Simulation summary

Task: estimate the r2SCAN+rVV10 result for triclinic FeV2Se5 (P-1) (remark: the magnetic order is undecided).
Answer: largest atomic magnetic moment 3.48 μ_B, magnetisation μ0M 0.15 T, absolute DOS spin polarization at EF 46 % and energy advantage of parallel spin alignment over the best alternative arrangement -9 meV per magnetic atom

Task: estimate the r2SCAN+rVV10 result for monoclinic Cs2TaNiSe4 (C2/c) (remark: the magnetic order is undecided).
Answer: largest atomic magnetic moment 0.86 μ_B, magnetisation μ0M 0.04 T and energy advantage of parallel spin alignment over the best alternative arrangement 0.0 meV per magnetic atom

Q: What does r2SCAN+U give for trigonal BaCrReO6 (P312)?
A: The largest atomic magnetic moment is 2.38 μ_B, the magnetisation μ0M is 0.00 T and the energy advantage of parallel spin alignment over the best alternative arrangement is -4 meV per magnetic atom.

Task: estimate the r2SCAN meta-GGA result for trigonal Ba2InIrO6 (P-3m1) (remark: the magnetic order is undecided).
Answer: largest atomic magnetic moment 0.86 μ_B, magnetisation μ0M 0.16 T, absolute DOS spin polarization at EF 100 % and energy advantage of parallel spin alignment over the best alternative arrangement 2 meV per magnetic atom